{"compound": "Cu2O, doped with 10^15 cm⁻³ Sr, grown at 690 °C with anion share 0.8", "method": "HSE06 defect energies in mass-action equilibrium", "log10 of the compensating charge concentration in cm⁻³": 12.1}
{"compound": "fourfold vacancy beside Sn and Nb in HfO2 at Δμ(O) = −1 eV", "method": "VASP (PBEsol, Makov-Payne)", "trap depth of the first electron [eV]": 2.30, "vertical excitation energy of the first trapped electron to the conduction band edge [eV]": 3.50, "U value of the defect [eV]": -0.451}
{"compound": "kyanite-type Al2GeO5", "space_group": "P-1", "method": "HSE", "theoretical VBM–CBM gap [eV]": 5.99}
{"compound": "mercury–oxygen complex in Ga30In6N36", "method": "HSE06 configuration-coordinate curves (equal parabolas), with PBE+U band edges corrected to HSE06", "hole capture barrier ΔE_b [eV]": 8.44e-06}